DFT results

The (10-14) face of KGd2H2S2 [R-3m] was studied in r2SCAN, where its work function equals 2.78 eV.

Within r2SCAN, Fe3Ni4Al [I4/mmm] is found to have a volume of 11.4 Å³ per atom.